Computed values

- Sr₄SnTe₅ [I4/mmm, #139], +0.75% uniaxial strain along [001]: GGA-PBEsol (remark: without LO-TO splitting) highest-frequency Γ mode without LO–TO splitting 136 cm⁻¹